DFT-HSE06 gives Ba5SrLu4O10Te2 in I4mm a mixing energy relative to Sr₃Lu₂O₅Te and Ba₃Lu₂O₅Te in the P4/mmm structure of -7.880 meV/atom.